Calculations on an oxygen–indium divacancy in InGaZnO4 (IGZO) (space group No. 10) (Ga and Zn ordered in rows, charge 0, spin 1/2, on the In site with 6 O at a mean 2.19 Å and the O site with 3 In and 1 Zn at a mean 2.12 Å, about Cs symmetry) with PBEsol on HSE06 geometries yield a net spin on all the Ga atoms of 0.00 electrons, a net spin on all the In atoms of -0.01 electrons, a net spin on all the O atoms of 0.95 electrons and a net spin on all the Zn atoms of 0.07 electrons.
With r²SCAN on HSE06 geometries, we obtain for Sb on Ga's site in wurtzite GaN (space group P63mc) (charge +1, spin 1/2, about C3v symmetry) a net spin on all the Ga atoms of 0.06 electrons, a net spin on all the N atoms of 0.74 electrons and a net spin on all the Sb atoms of 0.19 electrons.